P-4m2 GaAlAs2 doped with 1.4×10²¹ cm⁻³ Si (6.25% of the As sites), neutral dopants arranged periodically in an ordered alloy, fixed undoped r2SCAN cell, without spin-orbit interaction
functional: LAK on r2SCAN geometries
remark: not checked against measurements
ε_v − ε_F: 0.232 eV
E_CBM − E_F: 1.943 eV

Si3Ge (P-4m2) with Tl on 6.25% of the Ge sites (7.5×10²⁰ cm⁻³), ordered alloy, periodic array of neutral dopants, at the undoped r2SCAN lattice, no spin-orbit coupling
functional: HSE06 on r2SCAN geometries
remark: not checked against measurements
ε_v − ε_F: 0.261 eV
E_CBM − E_F: 0.967 eV

AlP (F-43m) at a substitutional Cd doping level of 7.6×10²⁰ cm⁻³ (Al-site dopant fraction x = 3.12%), neutral dopants on a regular lattice, r2SCAN cell of the dopant-free crystal, SOC off
functional: r2SCAN
remark: not checked against measurements
ε_v − ε_F: 0.103 eV
E_CBM − E_F: 1.933 eV

heavily beryllium-doped BP (F-43m, 1.3×10²¹ dopant atoms/cm³ on 3.12% of the boron sites), neutral dopants on a regular lattice, r2SCAN cell of the dopant-free crystal, SOC off
functional: TASK on r2SCAN geometries
remark: not checked against measurements
distance of E_F below the VB edge (undoped host, equal number of holes, jellium countercharge): 0.404 eV

InP (F-43m) at a substitutional Hg doping level of 3.1×10²⁰ cm⁻³ (In-site dopant fraction x = 1.56%), without spin-orbit coupling, r2SCAN+rVV10 cell size and shape kept as before doping, periodically spaced neutral dopants
functional: LAK on r2SCAN geometries
remark: not checked against measurements
ε_v − ε_F: 0.097 eV
E_CBM − E_F: 1.621 eV

InP (F-43m) at a substitutional Hg doping level of 6.1×10²⁰ cm⁻³ (In-site dopant fraction x = 3.12%), without spin-orbit coupling, r2SCAN+rVV10 cell size and shape kept as before doping, periodically spaced neutral dopants
functional: r2SCAN
remark: not checked against measurements
hole Fermi energy E_v − E_F of the undoped host at equal hole density in the rigid-band approximation: 0.175 eV
g(E_F) of the undoped host in the rigid-band model at equal hole concentration: 5.3e+21 per eV per cm³

GaP (F-43m) with Cd on 3.12% of the Ga sites (7.7×10²⁰ cm⁻³), periodic array of neutral dopants, at the undoped r2SCAN lattice, no spin-orbit coupling
functional: LAK on r2SCAN geometries
remark: not checked against measurements
hole Fermi energy E_v − E_F of the undoped host at equal hole density in the rigid-band approximation: 0.208 eV
g(E_F) of the undoped host in the rigid-band model at equal hole concentration: 5.7e+21 per eV per cm³

GaP (F-43m) with Cd on 6.25% of the Ga sites (1.5×10²¹ cm⁻³), periodic array of neutral dopants, at the undoped r2SCAN lattice, no spin-orbit coupling
functional: TASK on r2SCAN geometries
remark: not checked against measurements
hole Fermi energy E_v − E_F of the undoped host at equal hole density in the rigid-band approximation: 0.356 eV
g(E_F) of the undoped host in the rigid-band model at equal hole concentration: 6.9e+21 per eV per cm³

GaAlAs2 (P-4m2) with Be on 12.5% of the Ga sites (1.4×10²¹ cm⁻³), ordered alloy, periodic array of neutral dopants, at the undoped r2SCAN lattice, no spin-orbit coupling
functional: HSE06 on r2SCAN geometries
remark: not checked against measurements
ε_v − ε_F: 0.289 eV
E_CBM − E_F: 2.159 eV

BAs (F-43m) at a substitutional Zn doping level of 5.7×10²⁰ cm⁻³ (B-site dopant fraction x = 1.56%), neutral dopants on a regular lattice, r2SCAN cell of the dopant-free crystal, SOC off
functional: HSE06 on r2SCAN geometries
remark: not checked against measurements
ε_v − ε_F: 0.231 eV
E_CBM − E_F: 1.894 eV

heavily carbon-doped BP (F-43m, 2.7×10²¹ dopant atoms/cm³ on 6.25% of the phosphorus sites), neutral dopants on a regular lattice, r2SCAN cell of the dopant-free crystal, SOC off
functional: LAK on r2SCAN geometries
remark: not checked against measurements
distance of E_F below the VB edge (undoped host, equal number of holes, jellium countercharge): 0.554 eV

ZnTe (F-43m) at a substitutional As doping level of 2.8×10²⁰ cm⁻³ (Te-site dopant fraction x = 1.56%), without spin-orbit coupling, r2SCAN+rVV10 cell size and shape kept as before doping, periodically spaced neutral dopants
functional: LAK on r2SCAN geometries
remark: not checked against measurements
hole Fermi energy E_v − E_F of the undoped host at equal hole density in the rigid-band approximation: 0.102 eV
g(E_F) of the undoped host in the rigid-band model at equal hole concentration: 4.2e+21 per eV per cm³